Simulation summary

formula & symmetry & case & method & result \\
\hline
VRh3 & Pm-3m & +1.5% uniaxial strain along [111] & DFT (r2SCAN) & D(E) averaged from about 0.2 eV below to about 0.2 eV above E$_{F}$ 0.562 states/eV per atom; ⟨v$_{F}$⟩ 5.055 10⁵ m/s; E$_{strain}$ 4.636 meV/atom; uniaxial stress (tension positive) 7.264 GPa \\
Mg3Zn3S2Se4 & Cm & - & PET-MAD-S 1.6 (machine-learned potential) & bulk modulus B$_{0}$ 57 GPa \\
AlH$_{3}$K$_{3}$Sb$_{3}$Sc$_{2}$ & #146 & - & hybrid DFT (HSE06) & bulk modulus B$_{0}$ 22 GPa \\
Au$_{2}$In & #140 & - & SevenNet-0 (machine-learned potential) & lowest zone-centre optic mode frequency (negative when imaginary) 28.33 cm⁻¹ \\